Calculated properties

the cyclic adsorbate cyclo[C(CH2CH3)(O)CHCCHCH] on an Ir(100) slab was studied in r2SCAN+rVV10//rev-vdW-DF2 (remark: the same calculation in rev-vdW-DF2 missed its lab check), where its formation energy (against CH4(g), H2O(g) and H2(g)) equals 6.42 eV.

interstitial Cl in amorphous InGaZnO4 of low density (4.75 g/cm³) (at a site where it rests at charge -1 as a chloride ion, with Cl bonded to Zn at 2.31 Å, Zn at 2.41 Å, Fermi level at the conduction band minimum, against ½Cl2) was studied in HISS (remark: a learned potential made the glass; not checked against measurements; one site in one model), where its formation energy (charge -1) equals -2.50 eV.

Within HISS, near-interface N_O in an a-Al2O3/a-InGaZnO4 stack (0.4 Å into the amorphous Al2O3 from interface 2, at a site bonded to 2 Al + 2 In, Fermi level at the VBM of amorphous InGaZnO4, against N2 molecules and O2 molecules) (remark: one site in one model; includes a wider rearrangement of the stack; not converged with the cell's size; not checked against measurements) is found to have a formation energy (charge +3) of -2.01 eV.

Within hybrid DFT (HSE06), an H at an O vacancy site in amorphous In Ti oxide with In and Ti in the atomic ratio 5:1 (mean over 3 sites with 4 In around the site, Fermi level at the conduction band minimum, against ½O2 and ½H2) (remark: a learned potential made the glass; not checked against measurements; single trapped electrons weren't searched, and may be lower in hybrids) is found to have a formation energy (charge +1) of 2.87 eV.

Within hybrid DFT (HSE06), a Si vacancy near the interface of nitrided SiO2 on Si0.75Ge0.25(110) strained to Si (d = 2.7 Å from interface 1 into Si0.75Ge0.25, Ge_2Si_2 coordination, Fermi level at the Si0.75Ge0.25 valence-band maximum, Si reference) (remark: one site in one model; a nearby site is lower; a lower state of another sort isn't counted; includes a wider rearrangement of the stack; its rebonding leaves an atom further out short of a bond; not converged with the cell's size; not checked against measurements) is found to have a formation energy (charge +2) of 3.14 eV and a formation energy (charge +1) of 2.86 eV.

Zr(CH3O)(MeCp)2 adsorbed on Si-terminated ZrSi2(021) (axes c < a < b) was studied in rev-vdW-DF2 (remark: this method missed its lab check), where its formation energy (against Zr(s), CH4(g), H2O(g) and H2(g)) equals 8.96 eV.

SiHI2 adsorbed on (100)-oriented, Co/Si-terminated CoSi after prior adsorption of 5.1 I atoms per nm² (in-plane cell area 1.17 nm²) was studied in r2SCAN+rVV10//rev-vdW-DF2 (remark: the same calculation in rev-vdW-DF2 missed its lab check on clean surfaces; the layer rearranges into a higher form than its reference, and a lower one may exist; the search may have missed a lower arrangement of the layer; the slab's lower magnetic state isn't used), where its formation energy (against HI(g), SiH4(g) and H2(g)) equals -1.42 eV and its change in adsorption energy from the clean surface (positive if weaker) equals 2.71 eV.

Within r2SCAN+rVV10//rev-vdW-DF2, NH2NH on CO-precovered Mo(110) (7.1 CO/nm²) (in-plane cell area 1.12 nm²) (remark: the same calculation in rev-vdW-DF2 missed its lab check on clean surfaces) is found to have a formation energy (against NH3(g) and H2(g)) of -0.59 eV and a change in adsorption energy from the clean surface (positive if weaker) of -0.24 eV.

Al(N(CH3)2)I adsorbed on Al/Cu-terminated θ-CuAl2(101) was studied in r2SCAN+rVV10//rev-vdW-DF2 (remark: the same calculation in rev-vdW-DF2 missed its lab check), where its formation energy (against Al(s), CH4(g), NH3(g), HI(g) and H2(g)) equals -0.91 eV.

the W-precovered (18.5 atoms/nm²) Si termination of tetragonal WSi2(112) with one H adatom added (in-plane cell area 1.24 nm²) was studied in optB88-vdW//rev-vdW-DF2 (remark: the same calculation in rev-vdW-DF2 missed its lab check on clean surfaces; the layer is metastable), where its formation energy (against H2(g)) equals -1.00 eV and its change in adsorption energy from the clean surface (positive if weaker) equals -0.42 eV.

Within DFT (r2SCAN), Ga interstitial near the amorphous Al2O3/amorphous InGa3Zn2O8 interface (5.2 Å into the amorphous Al2O3 from interface 2, bonded to 4 O at charge +3, bonded to 1 O at charge +1, Fermi level at the VBM of amorphous InGa3Zn2O8, against α-Ga) (remark: one site in one model; not checked against measurements) is found to have a formation energy (charge +3) of -5.15 eV, a formation energy (charge +2) of -2.53 eV and a formation energy (charge +1) of -0.34 eV.

Within optB88-vdW//rev-vdW-DF2, Al(CH3O)Cl on Al-terminated D0₂₃-ZrAl3(110) (remark: the same calculation in rev-vdW-DF2 missed its lab check) is found to have a formation energy (against Al(s), CH4(g), H2O(g), HCl(g) and H2(g)) of -2.72 eV.

Within r2SCAN+rVV10//rev-vdW-DF2, CHCNH adsorbed on Co/Si-terminated CoSi2(110) (remark: the same calculation in rev-vdW-DF2 missed its lab check) is found to have a formation energy (against CH4(g), NH3(g) and H2(g)) of 3.08 eV.

a near-interface V_Si at SiO2/4H-SiC(1-100) (5.5 Å into the 4H-SiC from interface 1, at a site bonded to 4 C, Fermi level at the VBM of 4H-SiC, against Si) was studied in DFT (r2SCAN) (remark: one site in one model; the defect moves or rebonds away from this site; not checked against measurements), where its formation energy (charge +2) equals 4.66 eV, its formation energy (charge +1) equals 5.55 eV and its formation energy (charge 0) equals 7.22 eV.

Within HISS, interstitial O near the interface of amorphous HfO2 on amorphous Al2O3 (1.8 Å into the amorphous HfO2 from interface 1, bonded to 2 Al + 1 O at charge +2, bonded to 4 Al at charge -2, Fermi level at the VBM of amorphous HfO2, against O2 molecules) (remark: one site in one model; not converged with the cell's size; its depth differs with its charge; not checked against measurements) is found to have a formation energy (charge -1) of 3.85 eV and a formation energy (charge -2) of 5.41 eV.

Within HISS, interstitial O in amorphous In-Ga-Zn oxide (In:Ga:Zn = 1:2:1) (at a site where it rests at charge 0 as a peroxide ion, with O bonded to Ga at 1.93 Å, Zn at 1.99 Å, and O bonded to Ga at 1.84 Å, Fermi level at the conduction band minimum, against ½O2) (remark: a learned potential made the glass; not checked against measurements, and a related check on crystals missed; a single hole may be bound too weakly; one site in one model) is found to have a formation energy (charge -1) of -0.44 eV.

Within r2SCAN+rVV10//rev-vdW-DF2, PH2 adsorbate on NiAl(100), Al-terminated (remark: the same calculation in rev-vdW-DF2 missed its lab check) is found to have a formation energy (against PH3(g) and H2(g)) of -1.73 eV.

O interstitial near the amorphous HfO2/amorphous InGaZnO4 interface (0.0 Å into the amorphous HfO2 from interface 1, bonded to 2 O at charge +2, bonded to 1 Ga + 1 Hf + 1 Zn at charge -2, Fermi level at the VBM of amorphous InGaZnO4, against O2 molecules) was studied in hybrid DFT (HSE06) (remark: one site in one model; includes a wider rearrangement of the stack; the defect moves or rebonds away from this site; not checked against measurements), where its formation energy (charge 0) equals 0.49 eV and its formation energy (charge -1) equals 3.61 eV.

Within DFT (r2SCAN), interstitial C near the interface of Al2O3 on 4H-SiC(0001) (4.4 Å into the amorphous Al2O3 from interface 2, the C face, (000-1), of 4H-SiC against Al2O3, bonded to 1 Al + 2 O at charge +2, bonded to 3 Al + 1 O at charge -2, Fermi level at the VBM of 4H-SiC, against graphite) (remark: one site in one model; includes a wider rearrangement of the stack; the defect moves or rebonds away from this site; not checked against measurements) is found to have a formation energy (charge -2) of 7.67 eV.

SiHCH3 adsorbed on the Si/Ti termination of Ti5Si3(0001) was studied in RPBE//rev-vdW-DF2 (remark: the same calculation in rev-vdW-DF2 missed its lab check; the program warned about an electronic state), where its formation energy (against CH4(g), SiH4(g) and H2(g)) equals -0.31 eV.

Within hybrid DFT (HSE06), Cl on O's site in amorphous In-Ga-Zn oxide (In:Ga:Zn = 2:3:1) (at an O site originally bonded to Ga at 1.88 Å, Ga at 2.02 Å, Zn at 2.12 Å, In at 2.22 Å, Fermi level at the conduction band minimum, against ½Cl2 and ½O2) (remark: a learned potential made the glass; not checked against measurements; one site in one model; includes a lasting rearrangement of the glass) is found to have a formation energy (charge +1) of 2.24 eV.

BOC(CH3)(CHC(CH3)(O)) adsorbed on Rh(100) was studied in RPBE//rev-vdW-DF2 (remark: the same calculation in rev-vdW-DF2 missed its lab check), where its formation energy (against BH3(g), H2O(g), CH4(g) and H2(g)) equals 4.00 eV.

Within RPBE//rev-vdW-DF2, Ru(CH3CH(CH2)CH3)F4 adsorbed on the Al/Ru-terminated RuAl(110) surface (remark: the same calculation in rev-vdW-DF2 missed its lab check; some starts fell apart, so it may be short-lived) is found to have a formation energy (against Ru(s), CH4(g), HF(g) and H2(g)) of 3.39 eV.

Within DD-PBE0, oxygen vacancy in amorphous In–Sb–O (In:Sb = 5:1) (mean over sites, Fermi level at the conduction band minimum, against ½O2) (remark: a learned potential made the glass; not checked against measurements) is found to have a formation energy (charge +2) of 2.90 eV.